DFT results

## the reaction HCHO* → HCO* + H* on Mo(110) precovered with 1.7 PhEt per nm², 1.75 nm² cell, PhEt: ethylbenzene
harmonic transition-state theory on rev-vdW-DF2 results
remark: this method missed its lab check on clean surfaces' barriers; the search may have missed a lower arrangement of the layer; any barrier to entering the layer is left out
log10 of the reactive uptake coefficient at 300 °C, excluding site blocking by the layer: 0.0